DFT (r2SCAN) gives orthorhombic CoNiZn2 (Cmmm, #65) a μ_0M_s of 0.30 T and a P(EF) of -8 %. DFT (r2SCAN) gives BaPtGe (P213) a shear modulus G of 24.8 GPa, an E of 66.8 GPa, a Poisson ratio (ν) of 0.35, a ρ of 8.59 g/cm³, a bulk modulus B of 73.1 GPa and a universal anisotropic index of 0.20.